Calculated properties

formula & symmetry & system & functional & near-Fermi-level density of states (DOS, window half-width ≈ 0.2 eV) [states/eV per atom] \\
\hline
Zr$_{2}$In(100) surface & No. 12 & 11.5 Å film & GGA-PBEsol & 0.991 \\
ScAuAg & P4/nmm & (100) surface, 8.8 Å film & r²SCAN+SOC & 0.532 \\